DFT (LDA) predicts that MgZnCdSe3 in P1 has a hole mass (harmonic mean over directions) of 0.257 m_e.
hybrid DFT (HSE06) gives Ti2MoB2 in P4/mbm a lowest optical phonon at the zone centre (negative if imaginary) of 191.9 cm⁻¹.
DFT-PBEsol gives Sr2CdSn3 in Cm a mean distance from the Cd site to its 4 nearest neighbours of 2.948 Å.
DFT-PBEsol predicts that ZrTiV2N4 in Pmmm has a volume of 9.6 Å³/atom.
hybrid DFT (HSE06) predicts that Mg2Hg4Se5S in Cm (+1.5% biaxial strain in the (100) plane) has a calculated smallest direct gap of 1.039 eV, an energy relative to the unstrained cell of 2.876 meV/atom and a mean in-plane stress, positive in tension of 1.104 GPa.
DFT-PBEsol predicts that HfTiZnIn in P4mm (+2.4% biaxial strain in the (001) plane) has a calculated band gap of 0.00 eV.
PET-OMAD-S (machine-learned potential) gives AgPt in P4/mmm (3 + 3 superlattice) a volume of 15.7 Å³/atom.
DFT (LDA) gives sodium nickel oxide in P21/c (+4.5% shear strain between [100] and [010]) a magnetic moment of 0.25 μB/atom.
PBEsol+D3(BJ) predicts that In3GaPSb3 in Pm (+4.5% shear strain between [001] and [010]) has an energy relative to the unstrained cell of 4.690 meV/atom and a shear stress of 1.142 GPa.
PET-OMat-S (machine-learned potential) gives Cd2Hg2SeTe3 in P3m1 a shear modulus (Hill average) of 13.02 GPa, a Young's modulus (Hill average) of 34.76 GPa, an elastic constant C11 of 53.78 GPa, an elastic constant C12 of 29.11 GPa, an elastic constant C13 of 22.19 GPa and an elastic constant C33 of 60.96 GPa.
DFT (r2SCAN) gives Mg2HfO4 in C2/m (-0.75% biaxial strain in the (100) plane) a static dielectric constant of 12.6.
HISS predicts that Al8N5P3 in P3m1 (on the lattice of Ga8N5P3) (remark: doubtful) has a calculated smallest direct gap of 0.325 eV.
PET-OMat-S (machine-learned potential) gives Ga3Al2P3Sb2 in Imm2 (-2% biaxial strain in the (001) plane) (remark: without LO-TO splitting) a highest zone-center phonon of 412 cm-1.
DFT (r2SCAN) predicts that CdHgSe2 in I-42d has an elastic constant C33 of 61.78 GPa, an elastic constant C44 of 21.49 GPa, a Poisson's ratio (Hill average) of 0.371, a longitudinal speed of sound in a polycrystal of 3.241 km/s, a transverse speed of sound in a polycrystal of 1.467 km/s and an elastic Debye temperature of 159.7 K.
r2SCAN+SOC gives Zr2TiZn in P42/mmc (on the lattice of Zr2TiAu) a calculated band gap of 0.00 eV.
DFT-PBEsol gives Ba3PtO4 in I4/mmm (+1% biaxial strain in the (001) plane) (remark: without LO-TO splitting) a highest zone-center phonon of 601 cm-1.
SevenNet-l3i5 (machine-learned potential) predicts that K3RbCl4F4 in Amm2 has a formation energy of -1.86 eV/atom.
DD-RSH-CAM predicts that sodium tetrachloromercurate in Cmmm has a calculated band gap of 5.74 eV.
DFT (r2SCAN) predicts that Mg3Cu2Se5 in R-3m has a density of states within about 0.2 eV of the Fermi level of 0.721 states/eV per atom.
GW (G0W0@PBE) predicts that LiSrP in P-6m2 has a calculated smallest direct gap of 1.709 eV.
hybrid DFT (HSE06) predicts that Li3BiS4 in I-42m has an elastic constant C13 of 25.07 GPa, an elastic constant C33 of 41.06 GPa, an elastic constant C44 of 20.51 GPa, a Poisson's ratio (Hill average) of 0.300, a longitudinal speed of sound in a polycrystal of 3.804 km/s and a transverse speed of sound in a polycrystal of 2.034 km/s.
hybrid DFT (HSE06) gives tetragonal manganese mononitride (+1.5% uniaxial strain along [110]) a density of states within about 0.4 eV of the Fermi level of 0.205 states/eV per atom, a largest spin moment on one atom of 3.740 μB, an energy relative to the unstrained cell of 1.818 meV/atom and a uniaxial stress, positive in tension of 3.565 GPa. As measured, unstrained MnN (θ, tetragonally distorted rocksalt, I4/mmm) has an ordered moment of 3.3 μB (for Mn, 298 K, neutron powder diffraction).
DFT-PBEsol predicts that MnMo4 in R-3m (remark: not the ground state) has an elastic constant C13 of 150.2 GPa, an elastic constant C33 of 387.5 GPa, an elastic constant C44 of 117.0 GPa, a largest spin moment on one atom of 1.010 μB, a Poisson's ratio (Hill average) of 0.283 and a longitudinal speed of sound in a polycrystal of 6.030 km/s.
optB88-vdW gives W4Se5Te3 in P3m1 a formation energy of -0.30 eV/atom.